DFT (r2SCAN) run on Y3Zn2 (P4/mbm, no. 127) finished: unscreened Drude plasma energy = 2.28 eV, minimum Drude plasma frequency over polarization directions = 1.66 eV, ħω of the lowest plasmon = 6.52 eV, Q_LSP (−ε′/ε″) at 633 nm = 0.71, solar absorptance of an opaque sample = 39 %, visible light transmittance of a 10 nm film = 43 %
DFT (r2SCAN) run on ScMgCo4 (F-43m, no. 216) finished: unscreened Drude plasma energy = 4.55 eV, ħω of the lowest plasmon = 12.74 eV, Q_LSP (−ε′/ε″) at 633 nm = 0.63, solar absorptance of an opaque sample = 34 %, visible light transmittance of a 10 nm film = 26 %, average imaginary part of the interband relative permittivity (800–2500 nm) = 51
DFT (r2SCAN) run on Ti4Ru5Zn (P4/mmm) finished: unscreened Drude plasma energy = 4.65 eV, minimum Drude plasma frequency over polarization directions = 4.40 eV, ħω of the lowest plasmon = 11.49 eV, solar absorptance of an opaque sample = 44 %, visible light transmittance of a 10 nm film = 11 %, width of the photon-energy range with hyperbolic dispersion = 0.00 eV
DFT (r2SCAN) run on CaNiAl9 (P63/mmc) finished: unscreened Drude plasma energy = 4.73 eV, minimum Drude plasma frequency over polarization directions = 4.57 eV, ħω of the lowest plasmon = 15.15 eV, Q_LSP (−ε′/ε″) at 633 nm = 0.35, solar absorptance of an opaque sample = 29 %, visible light transmittance of a 10 nm film = 11 %
DFT (r2SCAN) run on Sc6Ir5Al (Immm, no. 71) finished: unscreened Drude plasma energy = 1.92 eV, minimum Drude plasma frequency over polarization directions = 1.33 eV, ħω of the lowest plasmon = 13.31 eV, Q_LSP (−ε′/ε″) at 633 nm = 0.57, solar absorptance of an opaque sample = 39 %, visible light transmittance of a 10 nm film = 41 %
DFT (r2SCAN) run on Ca3Cu4Zn4 (I-43m, no. 217) finished: unscreened Drude plasma energy = 3.63 eV, ħω of the lowest plasmon = 10.92 eV, Q_LSP (−ε′/ε″) at 633 nm = 1.4, solar absorptance of an opaque sample = 28 %, visible light transmittance of a 10 nm film = 44 %, average imaginary part of the interband relative permittivity (800–2500 nm) = 58
DFT (r2SCAN) run on Zr9Mo4O3 (P63/mmc) finished: unscreened Drude plasma energy = 1.89 eV, minimum Drude plasma frequency over polarization directions = 1.55 eV, ħω of the lowest plasmon = 9.50 eV, solar absorptance of an opaque sample = 41 %, visible light transmittance of a 10 nm film = 18 %, width of the photon-energy range with hyperbolic dispersion = 0.00 eV
DFT (r2SCAN) run on Mg23Ga6 (Fm-3m, no. 225) finished: unscreened Drude plasma energy = 3.87 eV, ħω of the lowest plasmon = 11.81 eV, Q_LSP (−ε′/ε″) at 633 nm = 0.99, solar absorptance of an opaque sample = 22 %, visible light transmittance of a 10 nm film = 17 %, average imaginary part of the interband relative permittivity (800–2500 nm) = 63
DFT (r2SCAN) run on Ca3Pt2Ag (Cmmm) finished: unscreened Drude plasma energy = 4.85 eV, minimum Drude plasma frequency over polarization directions = 4.53 eV, ħω of the lowest plasmon = 10.03 eV, Q_LSP (−ε′/ε″) at 633 nm = 1.1, solar absorptance of an opaque sample = 35 %, visible light transmittance of a 10 nm film = 39 %
DFT (r2SCAN) run on Ta3GaN (Cmcm, no. 63) finished: unscreened Drude plasma energy = 3.79 eV, minimum Drude plasma frequency over polarization directions = 2.54 eV, ħω of the lowest plasmon = 21.17 eV, solar absorptance of an opaque sample = 43 %, visible light transmittance of a 10 nm film = 19 %, width of the photon-energy range with hyperbolic dispersion = 0.00 eV
DFT (r2SCAN) run on Ba2Pt4GaSn3 (P-4m2, no. 115) finished: unscreened Drude plasma energy = 4.09 eV, minimum Drude plasma frequency over polarization directions = 2.99 eV, ħω of the lowest plasmon = 11.75 eV, Q_LSP (−ε′/ε″) at 633 nm = 0.61, solar absorptance of an opaque sample = 37 %, visible light transmittance of a 10 nm film = 36 %
DFT (r2SCAN) run on WNi2Ir (Pmmn) finished: unscreened Drude plasma energy = 3.79 eV, minimum Drude plasma frequency over polarization directions = 2.84 eV, ħω of the lowest plasmon = 15.60 eV, solar absorptance of an opaque sample = 37 %, visible light transmittance of a 10 nm film = 10 %, width of the photon-energy range with hyperbolic dispersion = 0.00 eV